First-principles data

DFT (PBEsol) predicts that AuInTe2 (11-20) [P3m1] (9.1 Å thick film) has an electron affinity χ of 4.2 eV.
PW91 predicts that a (11-20) thin film of ZnSiAsSb (film thickness ~8 Å, plane indexed on the ordered lattice, P replacing the outermost As atoms) has an electron affinity χ of 4.6 eV.
HSEsol predicts that chalcopyrite MgSiAs2 (110) [I-42d] (10.5 Å thick film) has an electron affinity χ of 4.1 eV.
DFT (PBE) predicts that the (010) surface of fergusonite LaNbO4 [C2/c] (11.4 Å film) has an electron affinity χ of 3.1 eV.
DFT-LDA gives Cs3BrI2 (110) [P4/mmm] (6.3 Å thick film) an electron affinity χ of 1.8 eV.
r2SCAN+D3(BJ) predicts that a two-dimensional (2D) nanosheet of W2S3Se [Pm] (1 layer thick) has an electron affinity χ of 3.8 eV.
DFT (PBE) gives ZnGa2S4 (101) [I-42m] (18.6 Å thick film) an electron affinity χ of 4.3 eV.
rSCAN gives B2AsSb (11-20) [R3m] (7.1 Å thick film) an electron affinity χ of 4.7 eV.
PBE+D3(BJ) predicts that the (010) surface of BaGa2As2 [P21/c] (19.7 Å film) has an electron affinity χ of 2.6 eV.
DFT (PBE) predicts that MgZnO2 (11-20) [R-3m] (7.5 Å thick film) has an electron affinity χ of 3.4 eV.
DFT (PBEsol) predicts that phenacite-type Ge3N4 (0001) (6.2 Å thick film) has an electron affinity χ of 5.0 eV.
HSE06@PBE predicts that LuF3 (10-10) [P-3m1] (13.4 Å thick film) has an electron affinity χ of 1.7 eV.
DFT (PBE) gives the (11-20) surface of Cd2SeTe [P3m1] (4.4 Å film) an electron affinity χ of 3.1 eV.
When Si3N4 (amorphous) is measured, the electron affinity is 2 eV. PBE+D3 gives beta-Si3N4 (0001) (4.3 Å thick film) an electron affinity χ of 4.5 eV.
PBE+D4 gives CuAlTe2 (110) [I-42d] (6.4 Å thick film) an electron affinity χ of 4.9 eV.
r2SCAN meta-GGA predicts that rhombohedral Al4C3 (11-20) [R-3m] (6.6 Å thick film) has an electron affinity χ of 3.1 eV.